Simulation summary

r²SCAN+rVV10//rev-vdW-DF2 gives the reaction Ru(acac)3* → Ru(acac)2* + acac* on Ru(0001) predosed with 5.0 CH₃ per nm² (1.59 nm² cell, acac: acetylacetonate) (remark: the same calculation in rev-vdW-DF2 missed its lab check on clean surfaces' barriers; the barrier may be too high, as the path starts above the reactants' lowest state; a lower path may have been missed) an Ea from the adsorbed reactant of 2.11 eV and a transition-state level on the energy profile, with the gas-phase reactant as zero of 0.48 eV. rev-vdW-DF2 gives the reaction IrCp(CO)2* → Ir(CO)2* + (Cp)* on Ir(211) precovered with 7.7 NH per nm² (1.82 nm² cell) (remark: this method missed its lab check on clean surfaces' barriers; the barrier may be too high, as the path starts above the reactants' lowest state) an Ea from the adsorbed reactant of 0.50 eV and a transition-state level on the energy profile, with the gas-phase reactant as zero of -2.30 eV.